Task: estimate the r2SCAN+rVV10 result for the reaction Si-O + HF → Si-F + H-O of one molecule with one Si-O bond in Si27C18O45H54 supercell representing low-k OSG (SiCOH) with 2 terminal methyls per 3 Si (at one 1.63 Å bond picked as typical, with the attacked Si bonded to 3 O and 1 C, and the leaving O to 2 Si at an angle of 145° to the bond) (remark: the glass is a bond-switching model).
Answer: calculated gap of the cell at Γ (before the molecule comes) 6.13 eV, calculated gap of the cell at Γ (with the molecule beside it, before it reacts) 6.15 eV, calculated gap of the cell at Γ (at the transition state) 5.91 eV and calculated gap of the cell at Γ (in the product) 6.18 eV

Q: What does PBE0-D3(BJ) on r2SCAN+rVV10 geometries give for the reaction Si-O + HF → Si-F + H-O of one molecule with one Si-O bond in bridged organosilica glass (SiCOH) with 25% CH2 and 75% O bridges (simulated as Si32C16O48H32) (at one 1.63 Å bond picked as typical, with the attacked Si bonded to 4 O, and the leaving O to 2 Si at an angle of 128° to the bond) (remark: the glass is a bond-switching model)?
A: The calculated gap of the cell at Γ (before the molecule comes) is 7.17 eV, the calculated gap of the cell at Γ (with the molecule beside it, before it reacts) is 7.16 eV, the calculated gap of the cell at Γ (at the transition state) is 7.12 eV and the calculated gap of the cell at Γ (in the product) is 7.12 eV.

Q: What does PBE0-D3(BJ) on r2SCAN+rVV10 geometries give for the reaction Ta-O + H2 → Ta-H + H-O of one molecule with one Ta-O bond in amorphous Ta2O5 (at one 2.02 Å bond picked as typical, with the attacked Ta bonded to 6 O, and the leaving O to 2 Ta at an angle of 167° to the bond) (remark: a learned potential made the glass; reducing the cations instead may be far more favourable; the attacked bond doesn't fully break; a higher saddle may lie on the way)?
A: The calculated gap of the cell at Γ (at the transition state) is 4.63 eV.

Q: What does PBE0-D3(BJ) on r2SCAN+rVV10 geometries give for the reaction Y-O + HF → Y-F + H-O of one molecule with one Y-O bond in amorphous Y2Si2O7 (at one 2.19 Å bond picked as typical, with the attacked Y bonded to 7 O, and the leaving O to 1 Si and 2 Y at angles of 97° and 123° to the bond) (remark: a learned potential made the glass)?
A: The calculated gap of the cell at Γ (before the molecule comes) is 6.63 eV.

Task: estimate the r2SCAN+rVV10 result for the reaction Zr-O + H2 → Zr-H + H-O of one molecule with one Zr-O bond in non-crystalline ZrO2 (at one 2.16 Å bond picked for a low product, with the attacked Zr bonded to 6 O, and the leaving O to 3 Zr at angles of 101° and 102° to the bond) (remark: a learned potential made the glass).
Answer: calculated gap of the cell at Γ (before the molecule comes) 4.07 eV and calculated gap of the cell at Γ (with the molecule beside it, before it reacts) 3.99 eV

Q: What does PBE0-D3(BJ) on r2SCAN+rVV10 geometries give for the reaction In-O + HF → In-F + H-O of one molecule with one In-O bond in amorphous In2O3 (at one 2.08 Å bond picked for a low transition state, with the attacked In bonded to 5 O, and the leaving O to 3 In at angles of 118° and 119° to the bond) (remark: a learned potential made the glass; the molecule falls apart with no barrier; the attacked bond doesn't fully break)?
A: The calculated gap of the cell at Γ (in the product) is 2.90 eV.

Task: estimate the PBE0-D3(BJ) on r2SCAN+rVV10 geometries result for the reaction B-O + H2 → B-H + H-O of one molecule with one B-O bond in borophosphosilicate glass with three B and two P to 14 Si (modelled as Si28B6P4O75) (at one 1.37 Å bond picked for a low transition state, with the attacked B bonded to 3 O, and the leaving O to 1 B and 1 Si at an angle of 129° to the bond) (remark: the glass is a bond-switching model; the highest of 2 saddles).
Answer: calculated gap of the cell at Γ (at the transition state) 7.68 eV

Q: What does PBE0-D3(BJ) on r2SCAN+rVV10 geometries give for the reaction Al-N + NH3 → Al-NH2 + H-N of one molecule with one Al-N bond in amorphous AlN (at one 1.86 Å bond picked for a low product, with the attacked Al bonded to 4 N, and the leaving N to 4 Al at angles of 94°, 101° and 139° to the bond) (remark: a learned potential made the glass)?
A: The calculated gap of the cell at Γ (before the molecule comes) is 4.45 eV and the calculated gap of the cell at Γ (with the molecule beside it, before it reacts) is 4.76 eV.

Task: estimate the PBE0-D3(BJ) on r2SCAN+rVV10 geometries result for the reaction Si-CH3 + NH3 → Si-NH2 + CH4 of one molecule with one Si-CH3 bond in amorphous organosilicate dielectric (SiCOH) containing one -CH3 group per silicon atom (simulated as Si22C22O33H66) (at one 1.83 Å bond picked as typical, with the attacked Si bonded to 3 O and 1 C, and the leaving C to 3 H and 1 Si at angles of 110°, 111° and 111° to the bond) (remark: the glass is a bond-switching model; the molecule splits at another bond first).
Answer: calculated gap of the cell at Γ (in the product) 6.95 eV

Task: estimate the r2SCAN+rVV10 result for the reaction Si-N + H2 → Si-H + H-N of one molecule with one Si-N bond in non-crystalline SiOCN with 11 atom % H (represented by Si40O40N18C10H14) (at one 1.77 Å bond picked as typical, with the attacked Si bonded to 1 O, 2 N and 1 C, and the leaving N to 3 Si at angles of 107° and 122° to the bond) (remark: the glass is a bond-switching model).
Answer: calculated gap of the cell at Γ (before the molecule comes) 4.68 eV and calculated gap of the cell at Γ (with the molecule beside it, before it reacts) 4.77 eV

Task: estimate the r2SCAN+rVV10 result for the reaction P=O + H2O → P(OH)-OH of one molecule with one P=O bond in Si32P4O74 model of phosphosilicate glass with one phosphorus atom per eight silicon atoms (at one 1.45 Å bond picked for a low transition state and for a low product, with the attacked P bonded to 4 O, and the double bond's O to 1 P) (remark: the glass is a bond-switching model).
Answer: calculated gap of the cell at Γ (before the molecule comes) 5.77 eV, calculated gap of the cell at Γ (with the molecule beside it, before it reacts) 5.67 eV, calculated gap of the cell at Γ (at the transition state) 5.37 eV and calculated gap of the cell at Γ (in the product) 5.48 eV

Q: What does r2SCAN+rVV10 give for the reaction Hf-O + NH3 → Hf-NH2 + H-O of one molecule with one Hf-O bond in non-crystalline HfO2 (at one 1.92 Å bond picked for a low transition state and for a low product, with the attacked Hf bonded to 7 O, and the leaving O to 2 Hf at an angle of 113° to the bond) (remark: a learned potential made the glass)?
A: The calculated gap of the cell at Γ (before the molecule comes) is 4.54 eV and the calculated gap of the cell at Γ (with the molecule beside it, before it reacts) is 4.52 eV.

Task: estimate the r2SCAN+rVV10 result for the reaction Si-O + NH3 → Si-NH2 + H-O of one molecule with one Si-O bond in amorphous SiO2 with one OH group to six Si (modelled as Si36O75H6) (at one 1.64 Å bond picked for a low transition state, with the attacked Si bonded to 4 O, and the leaving O to 2 Si at an angle of 120° to the bond) (remark: the glass is a bond-switching model).
Answer: calculated gap of the cell at Γ (before the molecule comes) 6.12 eV, calculated gap of the cell at Γ (with the molecule beside it, before it reacts) 5.47 eV, calculated gap of the cell at Γ (at the transition state) 5.00 eV and calculated gap of the cell at Γ (in the product) 5.34 eV

Q: What does PBE0-D3(BJ) on r2SCAN+rVV10 geometries give for the reaction Si-CH3 + CH3OH → Si-OCH3 + CH4 of one molecule with one Si-CH3 bond in hydrogenated amorphous silicon carbonitride (SiCN:H) with 39% H (modelled as Si36N22C28H54) (at one 1.87 Å bond picked as typical, with the attacked Si bonded to 1 H and 3 C, and the leaving C to 3 H and 1 Si at angles of 105°, 113° and 114° to the bond) (remark: the glass is a bond-switching model)?
A: The calculated gap of the cell at Γ (before the molecule comes) is 5.46 eV, the calculated gap of the cell at Γ (with the molecule beside it, before it reacts) is 5.50 eV, the calculated gap of the cell at Γ (at the transition state) is 5.46 eV and the calculated gap of the cell at Γ (in the product) is 5.46 eV.

Task: estimate the PBE0-D3(BJ) on r2SCAN+rVV10 geometries result for the reaction Hf-N + NH3 → Hf-NH2 + H-N of one molecule with one Hf-N bond in non-crystalline Hf2Si2O5N2 (at one 2.06 Å bond picked for a low transition state, with the attacked Hf bonded to 3 O and 2 N, and the leaving N to 4 Hf at angles of 94°, 103° and 136° to the bond) (remark: a learned potential made the glass).
Answer: calculated gap of the cell at Γ (before the molecule comes) 4.85 eV and calculated gap of the cell at Γ (with the molecule beside it, before it reacts) 4.95 eV

Task: estimate the PBE0-D3(BJ) on r2SCAN+rVV10 geometries result for the reaction Si-N + H2O → Si-OH + H-N of one molecule with one Si-N bond in amorphous Si4O5N2 (at one 1.76 Å bond picked as typical, with the attacked Si bonded to 3 O and 1 N, and the leaving N to 3 Si at angles of 111° and 119° to the bond) (remark: a learned potential made the glass).
Answer: calculated gap of the cell at Γ (before the molecule comes) 5.80 eV, calculated gap of the cell at Γ (with the molecule beside it, before it reacts) 5.82 eV and calculated gap of the cell at Γ (in the product) 5.76 eV

Task: estimate the PBE0-D3(BJ) on r2SCAN+rVV10 geometries result for the reaction B-C + NH3 → B-NH2 + H-C of one molecule with one B-C bond in non-crystalline SiBCN with 8 atom % H (represented by Si28B24N54C8H10) (at one 1.57 Å bond picked as typical, with the attacked B bonded to 2 N and 1 C, and the leaving C to 2 B and 2 Si at angles of 108°, 113° and 114° to the bond) (remark: the glass is a bond-switching model; this glass's gap and easiest reactions may be those of defects).
Answer: calculated gap of the cell at Γ (before the molecule comes) 3.82 eV, calculated gap of the cell at Γ (with the molecule beside it, before it reacts) 4.50 eV, calculated gap of the cell at Γ (at the transition state) 4.21 eV and calculated gap of the cell at Γ (in the product) 4.42 eV

Q: What does PBE0-D3(BJ) on r2SCAN+rVV10 geometries give for the reaction Si-O + NH3 → Si-NH2 + H-O of one molecule with one Si-O bond in amorphous Al2SiO5 (at one 1.61 Å bond picked as typical, with the attacked Si bonded to 4 O, and the leaving O to 1 Si and 1 Al at an angle of 150° to the bond) (remark: a learned potential made the glass)?
A: The calculated gap of the cell at Γ (before the molecule comes) is 6.51 eV and the calculated gap of the cell at Γ (with the molecule beside it, before it reacts) is 6.64 eV.

Q: What does PBE0-D3(BJ) on r2SCAN+rVV10 geometries give for the reaction Si-N + NH3 → Si-NH2 + H-N of one molecule with one Si-N bond in non-crystalline Si2N2O (at one 1.87 Å bond picked for a low product, with the attacked Si bonded to 1 O and 3 N, and the leaving N to 3 Si at angles of 89° and 153° to the bond) (remark: a learned potential made the glass; the highest of 2 saddles)?
A: The calculated gap of the cell at Γ (at the transition state) is 5.11 eV.

Q: What does PBE0-D3(BJ) on r2SCAN+rVV10 geometries give for the reaction Si-O + H2O → Si-OH + H-O of one molecule with one Si-O bond in non-crystalline La2Si2O7 (at one 1.64 Å bond picked as typical, with the attacked Si bonded to 4 O, and the leaving O to 1 Si and 2 La at angles of 95° and 118° to the bond) (remark: a learned potential made the glass; the highest of 3 saddles; a higher saddle may lie on the way)?
A: The calculated gap of the cell at Γ (at the transition state) is 6.91 eV.

Task: estimate the PBE0-D3(BJ) on r2SCAN+rVV10 geometries result for the reaction Zr-O + H2O → Zr-OH + H-O of one molecule with one Zr-O bond in non-crystalline Zr2Al2O7 (at one 2.28 Å bond picked as typical, with the attacked Zr bonded to 8 O, and the leaving O to 2 Al and 2 Zr at angles of 99°, 102° and 135° to the bond) (remark: a learned potential made the glass).
Answer: calculated gap of the cell at Γ (before the molecule comes) 5.81 eV and calculated gap of the cell at Γ (with the molecule beside it, before it reacts) 5.83 eV

Task: estimate the PBE0-D3(BJ) on r2SCAN+rVV10 geometries result for the reaction Si-F + H2O → Si-OH + HF of one molecule with one Si-F bond in FSG dielectric (SiOF) with [F] = 7 at.% (Si36F8O68) (at one 1.58 Å bond picked as typical, with the attacked Si bonded to F at 1.58, O at 1.60, O at 1.60 and O at 1.63 Å, and the leaving F to 1 Si) (remark: the glass is a bond-switching model).
Answer: calculated gap of the cell at Γ (before the molecule comes) 8.45 eV, calculated gap of the cell at Γ (with the molecule beside it, before it reacts) 7.62 eV, calculated gap of the cell at Γ (at the transition state) 8.20 eV and calculated gap of the cell at Γ (in the product) 8.35 eV

Q: What does r2SCAN+rVV10 give for the reaction Si-O + H2O → Si-OH + H-O of one molecule with one Si-O bond in compacted amorphous SiO2 (at one 1.63 Å bond picked as typical, with the attacked Si bonded to 4 O, and the leaving O to 2 Si at an angle of 131° to the bond) (remark: the glass is a bond-switching model; the attacked bond doesn't fully break)?
A: The calculated gap of the cell at Γ (at the transition state) is 5.99 eV and the calculated gap of the cell at Γ (in the product) is 5.68 eV.

Task: estimate the PBE0-D3(BJ) on r2SCAN+rVV10 geometries result for the reaction Si-H + H2O → Si-OH + H2 of one molecule with one Si-H bond in a-SiN:H with 20 at.% H (Si44N62H26 model) (at one 1.48 Å bond picked for a low transition state, with the attacked Si bonded to 1 H and 3 N, and the leaving H to 1 Si) (remark: the glass is a bond-switching model).
Answer: calculated gap of the cell at Γ (before the molecule comes) 5.73 eV, calculated gap of the cell at Γ (with the molecule beside it, before it reacts) 5.81 eV, calculated gap of the cell at Γ (at the transition state) 5.93 eV and calculated gap of the cell at Γ (in the product) 5.76 eV